Calculations on Sr5Al5Bi [P-6m2] with r²SCAN yield an absorption of a small sphere in water (400 to 700 nm) of 16 μm²/μm³ and an absorption of a small sphere in water (700 to 1350 nm) of 4.0 μm²/μm³.
With r2SCAN+rVV10, we obtain for Bi2SnLa4Te [I-4m2] an absorption of a small sphere in water (400 to 700 nm) of 13 μm²/μm³ and an absorption of a small sphere in water (700 to 1350 nm) of 6.4 μm²/μm³.
With r²SCAN, we obtain for RhLaGeSi [P2_1/m] an absorption of a small sphere in water (400 to 700 nm) of 14 μm²/μm³ and an absorption of a small sphere in water (700 to 1350 nm) of 5.9 μm²/μm³.
With r²SCAN, we obtain for Zn5La2Ge3 [Ibam] an absorption of a small sphere in water (400 to 700 nm) of 12 μm²/μm³ and an absorption of a small sphere in water (700 to 1350 nm) of 4.5 μm²/μm³.
Calculations on Cu5Y4Ca [P4/mmm] with r²SCAN yield an absorption of a small sphere in water (400 to 700 nm) of 32 μm²/μm³ and an absorption of a small sphere in water (700 to 1350 nm) of 6.0 μm²/μm³.
With r²SCAN, we obtain for ZrNbB3 [Cmcm] an absorption of a small sphere in water (400 to 700 nm) of 13 μm²/μm³ and an absorption of a small sphere in water (700 to 1350 nm) of 5.0 μm²/μm³.
With r²SCAN, we obtain for HfMn2Al5 [I4/mmm] an absorption of a small sphere in water (400 to 700 nm) of 12 μm²/μm³ and an absorption of a small sphere in water (700 to 1350 nm) of 4.2 μm²/μm³.
Calculations on CaNi2P2 [I4/mmm] with r²SCAN yield an absorption of a small sphere in water (400 to 700 nm) of 17 μm²/μm³ and an absorption of a small sphere in water (700 to 1350 nm) of 10 μm²/μm³.